Formula	Space group	System	Functional	Remark	Result	experiment
ordered In<sub>0.5</sub>Ga<sub>0.5</sub>Te(11-20) slab	R-3m	6.3-Å-thick slab	GGA-PBEsol	-	surface energy 0.4 J/m²	-
alpha-quartz GeO2	P3121	Ga substituting for Ge, 16.7% Ga	GGA-PBEsol	doubtful: this method may have relaxed the cell to another structure than the given one	calculated widest gap near the Fermi level 3.134 eV; calculated gap between filled and empty levels 0.000 eV	undoped GeO2 (hexagonal, quartz type, P3121): band gap = 6.6 eV
TiBr<sub>3</sub>	R-3	-	optB88-vdW	doubtful: it includes the strain energy of another functional's geometry	formation energy -1.6 eV per atom	formation enthalpy = -131.5 kcal/mol (BiI3 type, 298 K)
alpha-Ga<sub>2</sub>O<sub>3</sub>(10-11) slab	R-3c	6.2-Å-thick slab	GGA-PBEsol	-	ionization potential 7.9 eV	-
AgGaBr<sub>4</sub>	C2/m	-	DFT-LDA	-	mean electron effective mass 0.31 electron masses	-
FePtNi<sub>2</sub>(110) slab	Pmmm	8.4-Å-thick slab	GGA-PBEsol	-	mean distance to the nearest neighbour 2.478 Å; distance between the film's outermost nuclei 6.354 Å; shortest distance between two atoms 2.442 Å	-
PtPdTe<sub>2</sub>Se<sub>2</sub>	Pm	neutral Pt-on-Se antisite defect (next to 1 Pd and 2 Pt), periodic cell with 24 atoms	GGA-PBE	-	mean outward shift of the defect site's first shell of neighbours -0.035 Å; largest shift of a host atom 0.384 Å	-
zinc-blende SiGe	F-43m	neutral Si vacancy, 32-atom cell	GGA-PBEsol	doubtful: the moment doesn't fit the electron count, so bands are partly filled on this k-mesh	net spin moment of the cell 0.664 μB; largest spin moment on one atom 0.026 μB	-
BaSrCuWO<sub>6</sub>	I-4	-	GGA-PBE	doubtful: the average over energy may be far from the value at the Fermi level itself, and can even change the other way	density of states within about 0.4 eV of the Fermi level 0.119 states/eV per atom; spin polarisation near the Fermi level -23.61 %	-
In2GaSeS3	P3m1	sheet, 2 layers	PBEsol+D3(BJ)	-	density of states within about 0.2 eV of the Fermi level 0.411 states/eV per atom	-
Zn2SeTe	Pmn21	-	GGA-PBE	-	calculated band gap 0.9 eV	ZnSe0.5Te0.5 (alloy, F-43m): band gap = 2.3 eV
ordered WS<sub>0.5</sub>Se<sub>1.5</sub>	C2/m	two-dimensional (2D) nanosheet, 1 ML	GLLB-SC	-	hole mass (harmonic mean over directions) 0.420 m_e	-
HfSiO<sub>4</sub>(100) slab	Pmn2<sub>1</sub>	4.5-Å-thick slab	r²SCAN	doubtful: it includes the strain energy of another functional's geometry	surface energy 1.6 J/m²	-
Zn<sub>3</sub>S<sub>2</sub>Se	P3m1	neutral missing Zn atom (site 2 of 6), 36-atom host supercell, chemical potentials taken from the elemental phases	PBE+D3	doubtful: it includes the strain energy of another functional's geometry	formation energy 3.6 eV	-
In<sub>2</sub>Ga<sub>3</sub>AlN<sub>6</sub>	P3m1	neutral missing N atom (site 1 of 6), 48-atom host supercell, chemical potentials taken from the elemental phases	GGA-PBEsol	-	formation energy 2.6 eV	-
ordered In<sub>0.25</sub>Al<sub>0.75</sub>N	P3m1	-	GGA-PBE	-	lattice constant a 3.228 Å; lattice constant c 10.55 Å	-